| Compound | Symmetry | Theory | Theoretical E_g [eV] |
|---|---|---|---|
| MgMn2I6 | C2/m, monoclinic | r²SCAN+U+rVV10 | 2.99 |